First-principles data

When Ni<sub>2</sub>AuIn in Pm-3m is calculated with LAK, the electronic DOS in a window of about ±0.4 eV centered on the Fermi energy is 0.570 states/eV per atom.
When alpha-Ta<sub>3</sub>Ge ((001) in-plane biaxial strain of +3%, no out-of-plane cell relaxation) is calculated with r²SCAN, the electronic DOS in a window of about ±0.4 eV centered on the Fermi energy is 0.609 states/eV per atom, the strain energy E<sub>s</sub> is 43.81 meV/atom and the average in-plane stress (σ<sub>xx</sub> + σ<sub>yy</sub>)/2 (tensile > 0) is 12.79 GPa.
We ran PBEsol+SOC on Zr<sub>3</sub>NbAl<sub>2</sub>C<sub>2</sub> in P-3m1 (P-3m1-ordered, unlike-pair fraction 17%) and found that its electronic DOS in a window of about ±0.4 eV centered on the Fermi energy is 0.409 states/eV per atom.
We ran r²SCAN on orthorhombic lanthanum copper oxide (under +1.5% shear between [001] and [100]) and found that its electronic DOS in a window of about ±0.4 eV centered on the Fermi energy is 0.142 states/eV per atom, its strain energy E<sub>s</sub> is 0.911 meV/atom and its shear component of the stress tensor is 1.429 GPa.
We ran GGA-PBEsol on Ta<sub>7</sub>Co<sub>6</sub> in R-3m (under biaxial strain of -0.5% in the (0001) plane) and found that its electronic DOS in a window of about ±0.4 eV centered on the Fermi energy is 1.038 states/eV per atom, its strain energy E<sub>s</sub> is 1.065 meV/atom and its average in-plane stress (σ<sub>xx</sub> + σ<sub>yy</sub>)/2 (tensile > 0) is -2.309 GPa.
When Mn<sub>6</sub>C<sub>2</sub>O in P-42<sub>1</sub>m is calculated with r²SCAN, the electronic DOS in a window of about ±0.4 eV centered on the Fermi energy is 0.449 states/eV per atom, the spin polarization near the Fermi level is -9.26 %, the maximum atom-resolved spin moment is 3.421 Bohr magnetons and the energy relative to the P42/mnm ordering is -5.602 meV/atom.
We ran GGA-PBEsol on V<sub>2</sub>Ru<sub>4</sub>ZnSi in P4/nmm and found that its electronic DOS in a window of about ±0.4 eV centered on the Fermi energy is 0.335 states/eV per atom.
We ran r2SCAN-L on HfTiAsSb in P3m1 (P3m1-ordered, unlike-pair fraction 38%) and found that its electronic DOS in a window of about ±0.4 eV centered on the Fermi energy is 0.523 states/eV per atom.
We ran HSE on La<sub>8</sub>Pt<sub>2</sub>Se<sub>2</sub>TeS<sub>3</sub> in C2/m (under biaxial strain of -0.75% in the (100) plane) and found that its electronic DOS in a window of about ±0.4 eV centered on the Fermi energy is 0.489 states/eV per atom, its strain energy E<sub>s</sub> is 1.723 meV/atom and its average in-plane stress (σ<sub>xx</sub> + σ<sub>yy</sub>)/2 (tensile > 0) is -1.359 GPa.
We ran GGA-PBEsol on HfTa<sub>2</sub>C in Cmmm (Cmmm-ordered, unlike-pair fraction 44%) and found that its electronic DOS in a window of about ±0.4 eV centered on the Fermi energy is 0.514 states/eV per atom and its energy measured from that of the Cmmm ordering with an unlike-pair fraction of 67% is 138.4 meV/atom.
When BaLuP<sub>2</sub>O<sub>8</sub> in P-3m1 (under biaxial strain of -1% in the (0001) plane) is calculated with HSE, the electronic DOS in a window of about ±0.4 eV centered on the Fermi energy is 0.649 states/eV per atom, the strain energy E<sub>s</sub> is 1.305 meV/atom and the average in-plane stress (σ<sub>xx</sub> + σ<sub>yy</sub>)/2 (tensile > 0) is -1.417 GPa.
When MnFe<sub>8</sub>Pt<sub>2</sub>Pd in Amm2 (under +2.25% shear between [001] and [010]) is calculated with HSE (remark: not the ground state; doubtful: the cells may differ in a second way, such as a distortion that only some of them made, so their differences needn't come from the stated change), the electronic DOS in a window of about ±0.4 eV centered on the Fermi energy is 0.360 states/eV per atom.